We ran PBE+D3(BJ) on Ti2VS2Se4 [P3m1] (+0.75% uniaxial strain along [1-100]) and found that its calculated band gap is 0.00 eV.
When Ge1 Hf2 O8 Sn1 [Cmm2] is calculated with PBE0, the calculated band gap is 4.74 eV.
We ran SCAN on tetragonal BaTiO3 [P4mm] (at 4 GPa) and found that its calculated band gap is 2.26 eV. In experiments on BaTiO3 (tetragonal, P4mm) at ambient pressure, the band gap is 3.2 eV.
We ran HSE06@PBE on LuNbO4 [P-4m2] (at 8 GPa) and found that its calculated band gap is 3.90 eV.
We ran PBEsol on Ca1 O6 Sr1 Ti2 [Fm-3m] and found that its calculated band gap is 1.87 eV.
We ran PBE+D3(BJ) on ordered AlP0.25As0.75 [P-4m2] and found that its calculated band gap is 1.41 eV.
When Re1 S4 V1 [P-6m2] (at the lattice parameters of MoReS4) is calculated with LDA, the calculated band gap is 0.00 eV.
When LiOH [P4/nmm] is calculated with HSE06@PBE, the calculated band gap is 6.12 eV.
When TiZr2SiO8 [I-4] is calculated with LDA, the calculated band gap is 3.06 eV.
We ran vdW-DF-C09 on K2TaNbO6 [P4mm] (-1% biaxial strain in the (001) plane) and found that its calculated band gap is 1.49 eV. Experiment gives unstrained KTa0.5Nb0.5O3 (alloy) a band gap of 3.6 eV.
We ran AM05 on RuFe3C4 [R3] (-0.75% biaxial strain in the (11-20) plane) (remark: doubtful: the k-points may have missed a band edge, or a crossing of bands) and found that its calculated band gap is 0.22 eV.
We ran HSE06 on germanium monoxide [Cmc21] and found that its calculated band gap is 2.75 eV.
We ran LDA on Na6SiWO8 [P2] (-1% biaxial strain in the (100) plane) and found that its calculated band gap is 2.95 eV.
We ran PBEsol on zinc silicon nitride [R3m] ((0001) biaxial strain, ε = -1.6%) and found that its calculated band gap is 0.80 eV.
We ran LDA (VWN) on γ-TiCu (uniaxial strain ∥ [001]: -1%) and found that its calculated band gap is 0.00 eV.
When Mg1 S1 Se1 Zn1 [P3m1] is calculated with HSE06@PBE, the calculated band gap is 2.84 eV.
We ran PW91 on H1 Li4 P1 [I41/a] and found that its calculated band gap is 1.22 eV.
When Ba2 O9 Pb1 Sn3 [P4/mmm] (7.5 GPa) is calculated with mBJ, the calculated band gap is 3.30 eV.
When alpha-BeCl2 [Ibam] (+1% biaxial strain in the (100) plane) is calculated with LDA, the calculated band gap is 6.13 eV.
When Cd8S3Te5 [P3m1] (+2% uniaxial strain along [0001]) is calculated with PBE (remark: doubtful: so small a gap may close between the k-points), the calculated band gap is 0.06 eV.
When Co1 Fe6 Mn1 [Pmm2] (8 GPa) is calculated with PBEsol, the calculated band gap is 0.00 eV.
We ran r2SCAN on O9 Pb3 Ti2 Zr1 [Pm] ((010) biaxial strain, ε = +1.6%) and found that its calculated band gap is 2.55 eV.
When La1 O6 Sc1 Y2 [R3] is calculated with HSE06, the calculated band gap is 5.77 eV.
We ran HSE06@PBE on Cd1 Hg1 S8 Zn6 [P3m1] (strained +4.5% in shear between [11-20] and [1-100]) and found that its calculated band gap is 1.76 eV.
We ran PBEsol on As1 Nb1 O4 [P-1] and found that its calculated band gap is 2.30 eV.
When NbCr2Si6 [C222] is calculated with PBEsol, the calculated band gap is 0.00 eV.
When ordered WSe0.5Te1.5 [P3m1] is calculated with rev-vdW-DF2, the calculated band gap is 0.72 eV.
When beta-cristobalite silica [Fd-3m] (1.5 GPa) is calculated with HSE06, the calculated band gap is 7.08 eV. When SiO2 (phase not stated) at ambient pressure is measured, the band gap is 9.0 eV (indirect).
When Cd1 O2 Pb1 [P4mm] (1 GPa) is calculated with LDA, the calculated band gap is 1.41 eV.
We ran GW (G0W0 from PBEsol) on half-Heusler hafnium nickel tin (uniaxial strain ∥ [111]: -1.5%) and found that its calculated band gap is 0.78 eV. Experiment gives HfNiSn (half-Heusler, F-43m) a band gap of 0.22 eV (approximate, undoped).
When CsAlOS [Pmm2] is calculated with PBE (remark: doubtful: the gap is so narrow that the bands may be crossed or inverted), the calculated band gap is 0.12 eV.
We ran PBE on a two-dimensional crystal of Mo1 Se4 Zr1 (in-plane uniaxial ε = +2%, ⊥ shortest lattice translation, other dimensions kept constant) and found that its calculated band gap is 0.00 eV.